Computed values

* MgO (Fm-3m, No. 225), magnesium-site vacancy adjacent to an interstitial hydrogen atom (V_Mg–H_i), charge 0, spin 1/2, about C4v symmetry, nucleus: Mg with 6 O at 2.01 to 2.23 Å, 2.23 Å from the atom with the most spin: r²SCAN on HSE06 geometries (remark: HSE06, which gave the structure, may spread the hole too far) ²⁵Mg NQCC 4.49 MHz, integrated spin magnetization in the atom's Voronoi volume 0.005 electrons
* 4H-SiC, silicon-site magnesium (Mg_Si), 4H polytype, charge +1, spin 3/2, on the quasi-cubic site of Si, about C3v symmetry, nucleus: Mg with 4 C at 2.11 to 2.16 Å, part of the defect, 2.11 Å from the atom with the most spin: HSE06 hybrid DFT ²⁵Mg NQCC 2.80 MHz, electric field gradient asymmetry parameter 0.00, integrated spin magnetization in the atom's Voronoi volume 0.152 electrons, local s-channel spin population (PAW-sphere projection) -0.013 electrons, spin-up minus spin-down p occupation in the atom's PAW sphere 0.058 electrons, integrated d spin density inside the atomic PAW sphere 0.021 electrons
* wurtzite ZnO (P63mc), Mg on Zn's site next to a vacancy of Zn, charge +1, spin 3/2, about Cs symmetry, nucleus: Mg with 4 O at 1.92 to 1.98 Å, part of the defect, 4.74 Å from the atom with the most spin: DD-PBE0 on HSE06 geometries ²⁵Mg NQCC -4.37 MHz, integrated spin magnetization in the atom's Voronoi volume -0.002 electrons
* wurtzite GaN, gallium-site magnesium adjacent to a nitrogen-site vacancy (Mg_Ga–V_N), charge +1, spin 1/2, about Cs symmetry, nucleus: Mg with 3 N at 1.99 to 2.01 Å, part of the defect, 3.44 Å from the atom with the most spin: r²SCAN on HSE06 geometries (remark: this charge is never the stable one) ²⁵Mg NQCC 26.2 MHz, integrated spin magnetization in the atom's Voronoi volume 0.108 electrons
* sapphire (Al2O3), aluminum-site magnesium adjacent to an interstitial hydrogen atom (Mg_Al–H_i), charge +1, spin 1/2, about C1 symmetry, nucleus: Mg with 6 O at 1.89 to 2.22 Å, part of the defect, 3.34 Å from the atom with the most spin: r²SCAN on HSE06 geometries (remark: this charge is never the stable one) ²⁵Mg NQCC 14.2 MHz, integrated spin magnetization in the atom's Voronoi volume 0.000 electrons
* β-Si3N4, silicon-site magnesium adjacent to a nitrogen-site vacancy (Mg_Si–V_N), charge 0, spin 1/2, on the N site with 3 Si at a mean 1.73 Å, about Cs symmetry, nucleus: Mg with 3 N at 1.93 to 1.94 Å, part of the defect, 3.2 Å from the atom with the most spin: DD-PBE0 on HSE06 geometries (remark: this charge is never the stable one) ²⁵Mg NQCC 22.8 MHz, integrated spin magnetization in the atom's Voronoi volume 0.120 electrons
* C (Fd-3m, No. 227), substitutional magnesium impurity (Mg_C), charge +1, spin 3/2, about Td symmetry, nucleus: Mg with 12 C at 1.87 to 2.56 Å, part of the defect, 1.87 Å from the atom with the most spin: DD-PBE0 on HSE06 geometries ²⁵Mg NQCC 0.00 MHz, integrated spin magnetization in the atom's Voronoi volume 0.191 electrons